DFT results

Crystal, Symmetry, Case, Theory, Result
Na2MgNi3O8, R-3m, temperature: 300, r²SCAN+U, "maximum directional κL at 300 K from the r2SCAN+U phonon Boltzmann transport equation 19.82 W m-1 K-1; average lattice thermal conductivity of the isotopically pure crystal at 300 K (BTE, r2SCAN+U) 14.87 W m-1 K-1; relative weight of four-phonon processes in the scattering of heat-conducting phonons at 300 K (r2SCAN+U Boltzmann transport) 9 %; phonon mean free path at 50% cumulative lattice thermal conductivity at 300 K (BTE, r2SCAN+U) 33.0 nm"
Sm₂CoAlO₆, P2₁/c, -, r²SCAN+U, "maximum directional κL at 300 K from the r2SCAN+U phonon Boltzmann transport equation 8.29 W m-1 K-1; phonon mean free path at 50% cumulative lattice thermal conductivity at 300 K (BTE, r2SCAN+U) 92.4 nm; average lattice thermal conductivity of the isotopically pure crystal at 300 K (BTE, r2SCAN+U) 7.68 W m-1 K-1"
RaBaNi₂O₆, P6̄m2, temperature: 300, r²SCAN+U, "maximum directional κL at 300 K from the r2SCAN+U phonon Boltzmann transport equation 42.38 W m-1 K-1; r2SCAN+U phonon thermal conductivity at 300 K in the direction of poorest heat conduction 1.91 W m-1 K-1; lattice thermal conductivity anisotropy κ_max/κ_min at 300 K (r2SCAN+U) 22.2; average lattice thermal conductivity of the isotopically pure crystal at 300 K (BTE, r2SCAN+U) 16.47 W m-1 K-1; mode-averaged phonon linewidth normalized by frequency at 300 K in r2SCAN with a Hubbard U correction 1.7 %; relative weight of four-phonon processes in the scattering of heat-conducting phonons at 300 K (r2SCAN+U Boltzmann transport) 16 %"